Calculations on C2/m Nb6C5(11-1) on F-43m InP(110) with r2SCAN+rVV10 with HSE06 band edges (remark: this method failed a lab check: a barrier's change between two metals on one substrate) yield an electron barrier of 0.558 eV and a hole barrier of 0.824 eV.